First-principles data

crystal  symmetry  case  functional  remark  result  observed
U₄Ir₄GaSn  #83  -  PBEsol+SOC  doubtful  net magnetization 0.19 μB/atom  -
Hf₃Ti₂Ge₃  #193  neutral missing Ti atom (VTi), 32-atom cell, μi = μi(pure element)  HSE  doubtful: it includes the strain energy of another functional's geometry  defect formation enthalpy ΔHf 2.82 eV  -
IrPtNi₂Al₄  #107  -  LDA  doubtful: it includes the strain energy of another functional's geometry  formation energy per atom -0.82 eV atom⁻¹  -
cubic BaSnO₃  #221  -  PBEsol+D3(BJ)  -  theoretical maximum gap around the Fermi energy 0.775 eV; theoretical E_LUMO − E_HOMO 0.775 eV  band gap = 3.1 eV (perovskite)